Simulation summary

LaAg2Al2 in I4/mmm, at 3 GPa
functional: HSEsol
average volume per atom: 20 Å3/atom

tetragonal LaNiO2 in P4/mmm
functional: PBEsol
average volume per atom: 13 Å3/atom